First-principles data

Au2Al2SeS3 [C2] | MACE-MPA-0 (machine-learned potential) | ΔH_f: -0.58 eV per atom